Simulation summary

[r2SCAN] Na2Cr2US6 (C2/m): number of electrons in occupied 3d states per Cr atom = 4.7, centre of gravity of the occupied Cr 3d states with respect to the top of the valence band = -2.84 eV, number of electrons in occupied 6d states per U atom = 2.4, number of electrons in occupied 5f states per U atom = 2.9, centre of gravity of the occupied U 5f states with respect to the top of the valence band = -0.88 eV, number of electrons in occupied 3p states per S atom = 4.7
[r2SCAN] LaMg3Rh (P21/m): number of electrons in occupied 5d states per La atom = 2.7, centre of gravity of the occupied La 5d states with respect to the Fermi energy = -2.05 eV, number of electrons in occupied 4f states per La atom = 0.2, centre of gravity of the occupied La 4f states with respect to the Fermi energy = -1.68 eV, number of electrons in occupied 4d states per Rh atom = 8.6, centre of gravity of the occupied Rh 4d states with respect to the Fermi energy = -2.35 eV
[r2SCAN+U+rVV10] CoSeO4·5H2O (P-1): number of electrons in occupied 2p states per O atom = 5.0, centre of gravity of the occupied O 2p states with respect to the top of the valence band = -3.95 eV
[r2SCAN] Zn₂InCr₃S₈ (R3̄m): number of electrons in occupied 3d states per Zn atom = 10, centre of gravity of the occupied Zn 3d states with respect to the top of the valence band = -6.43 eV, number of electrons in occupied 5s states per In atom = 0.9, centre of gravity of the occupied In 5s states with respect to the top of the valence band = -6.44 eV, number of electrons in occupied 5p states per In atom = 1.6, number of electrons in occupied 3d states per Cr atom = 4.6
[r2SCAN] YHgIn₂ (P4/mmm): number of electrons in occupied 5p states per In atom = 2.2, centre of gravity of the occupied In 5p states with respect to the Fermi energy = -2.94 eV
[r2SCAN] RbAgCeF6 (P312): number of electrons in occupied 4f states per Ce atom = 0.8, centre of gravity of the occupied Ce 4f states with respect to the top of the valence band = -3.07 eV, number of electrons in occupied 2p states per F atom = 5.5, centre of gravity of the occupied F 2p states with respect to the top of the valence band = -3.36 eV
[r2SCAN] K₃IrF₆ (P2₁/c): number of electrons in occupied 3p states per K atom = 6.0, centre of gravity of the occupied K 3p states with respect to the top of the valence band = -12.98 eV, number of electrons in occupied 5d states per Ir atom = 7.0, centre of gravity of the occupied Ir 5d states with respect to the top of the valence band = -1.74 eV, number of electrons in occupied 2p states per F atom = 5.6, centre of gravity of the occupied F 2p states with respect to the top of the valence band = -4.83 eV
[r2SCAN] rocksalt barium oxide (Fm3̄m): number of electrons in occupied 5p states per Ba atom = 6.0, centre of gravity of the occupied Ba 5p states with respect to the top of the valence band = -11.08 eV, number of electrons in occupied 2p states per O atom = 5.5, centre of gravity of the occupied O 2p states with respect to the top of the valence band = -0.93 eV